We ran HSE06 hybrid DFT on the (100) surface of InSn3 (I4/mmm) (9.3 Å film) and found that its near-Fermi-level density of states (DOS, window half-width ≈ 0.2 eV) is 0.473 states/eV per atom.
We ran AM05 on the (100) surface of V5Mo7 (C2/m) (19.4 Å film) and found that its near-Fermi-level density of states (DOS, window half-width ≈ 0.2 eV) is 0.748 states/eV per atom.
We ran r2SCAN meta-GGA on a Fe$_3$Mn(100) slab (I4/mmm, no. 139) (3.4 Å thick) and found that its near-Fermi-level density of states (DOS, window half-width ≈ 0.2 eV) is 0.737 states/eV per atom, its spin polarization ratio near the Fermi energy is -60.43 % and its highest spin magnetic moment among all atomic sites is 3.915 μB.
When an Al$_5$CuPtSr(010) slab (Imm2, no. 44) (7.3 Å thick) is calculated with r2SCAN meta-GGA (remark: doubtful), the near-Fermi-level density of states (DOS, window half-width ≈ 0.2 eV) is 0.566 states/eV per atom.
When the (101) surface of Ti2RuNi2Al5 (P4/mmm) (11.4 Å film) is calculated with HSE06 hybrid DFT, the near-Fermi-level density of states (DOS, window half-width ≈ 0.2 eV) is 0.403 states/eV per atom.
When an AuBiIn$_2$Sn(11$\bar{2}$0) slab (P3m1, no. 156) (6.8 Å thick) is calculated with DFT-LDA, the near-Fermi-level density of states (DOS, window half-width ≈ 0.2 eV) is 0.402 states/eV per atom.
We ran r2SCAN meta-GGA on the (010) surface of ZrTe2 (C2/m) (7.7 Å film) and found that its near-Fermi-level density of states (DOS, window half-width ≈ 0.2 eV) is 0.556 states/eV per atom.
When the (010) surface of TiW (Cmme) (4.5 Å film) is calculated with TASK, the near-Fermi-level density of states (DOS, window half-width ≈ 0.2 eV) is 1.426 states/eV per atom.
When the (001) surface of Co5Ni2 (C2/m) (5.4 Å film) is calculated with HSE06 hybrid DFT, the near-Fermi-level density of states (DOS, window half-width ≈ 0.2 eV) is 0.185 states/eV per atom, the spin polarization ratio near the Fermi energy is 26.22 % and the highest spin magnetic moment among all atomic sites is 2.336 μB.
We ran r²SCAN+rVV10 on an AlPdRhZr(100) slab (I$\bar{4}$m2, no. 119) (8.3 Å thick) and found that its near-Fermi-level density of states (DOS, window half-width ≈ 0.2 eV) is 0.590 states/eV per atom.
We ran r²SCAN+SOC on a Ca$_2$RhZn$_3$(10$\bar{1}$0) slab (P6$_3$/mmc, no. 194) (4.6 Å thick) and found that its near-Fermi-level density of states (DOS, window half-width ≈ 0.2 eV) is 0.668 states/eV per atom.
We ran HSE06 hybrid DFT on a K$_2$O$_4$PtRb(100) slab (I$\bar{4}$m2, no. 119) (9.5 Å thick) and found that its near-Fermi-level density of states (DOS, window half-width ≈ 0.2 eV) is 0.558 states/eV per atom.
We ran DFT (PBEsol) on a Cr$_2$GaN(11$\bar{2}$0) slab (R3m, no. 160) (8.5 Å thick) (remark: doubtful) and found that its near-Fermi-level density of states (DOS, window half-width ≈ 0.2 eV) is 0.788 states/eV per atom and its spin polarization ratio near the Fermi energy is 2.78 %.
We ran HSE06 hybrid DFT on a (11-20) film of SrCu3 (about 10 Å thick, with Au for the outermost Cu) (remark: doubtful) and found that its near-Fermi-level density of states (DOS, window half-width ≈ 0.2 eV) is 0.344 states/eV per atom.
We ran r2SCAN meta-GGA on a HfN$_5$Nb$_4$(100) slab (I4/m, no. 87) (14.1 Å thick) and found that its near-Fermi-level density of states (DOS, window half-width ≈ 0.2 eV) is 0.299 states/eV per atom.
When an ultrathin sheet of Mo$_3$Se$_7$TeV (Cm, no. 8) (2L) is calculated with HSEsol, the near-Fermi-level density of states (DOS, window half-width ≈ 0.2 eV) is 0.352 states/eV per atom.
We ran DFT (PBEsol) on a CN$_2$Ti$_2$V(110) slab (I4/mmm, no. 139) (8.3 Å thick) and found that its near-Fermi-level density of states (DOS, window half-width ≈ 0.2 eV) is 0.491 states/eV per atom.
When a La$_8$PdSn$_2$(001) slab (C2/m, no. 12) (12.9 Å thick) is calculated with r2SCAN meta-GGA, the near-Fermi-level density of states (DOS, window half-width ≈ 0.2 eV) is 0.952 states/eV per atom.
When a FeGaMn$_2$(110) slab (F$\bar{4}$3m, no. 216) (6.0 Å thick) is calculated with r2SCAN meta-GGA, the near-Fermi-level density of states (DOS, window half-width ≈ 0.2 eV) is 0.668 states/eV per atom, the spin polarization ratio near the Fermi energy is -23.81 % and the highest spin magnetic moment among all atomic sites is 3.702 μB.
When a CLa$_6$N$_2$(110) slab (P$\bar{1}$, no. 2) (9.3 Å thick) is calculated with HISS (remark: doubtful: the cells may differ in a second way, such as a distortion that only some of them made, so their differences needn't come from the stated change), the near-Fermi-level density of states (DOS, window half-width ≈ 0.2 eV) is 0.750 states/eV per atom.
We ran r²SCAN+rVV10 on an AlRu$_2$Ti(110) slab (P4/mmm, no. 123) (8.5 Å thick) and found that its near-Fermi-level density of states (DOS, window half-width ≈ 0.2 eV) is 0.594 states/eV per atom.
When a CuRh(101) slab (I4$_1$/amd, no. 141) (9.9 Å thick) is calculated with DFT (PBEsol), the near-Fermi-level density of states (DOS, window half-width ≈ 0.2 eV) is 1.411 states/eV per atom.
When a (11$\bar{2}$0) thin film of AsPtSr (~11 Å thick, indexed on the ordered crystal's axes, outermost Sr replaced by Na) is calculated with MS1, the near-Fermi-level density of states (DOS, window half-width ≈ 0.2 eV) is 0.535 states/eV per atom.
When a (001) thin film of Ir$_6$Mg$_5$Ti (~13 Å slab cut parallel to {110} of the cubic parent structure, with Zn occupying the outermost Mg sites) is calculated with SOGGA, the near-Fermi-level density of states (DOS, window half-width ≈ 0.2 eV) is 0.499 states/eV per atom.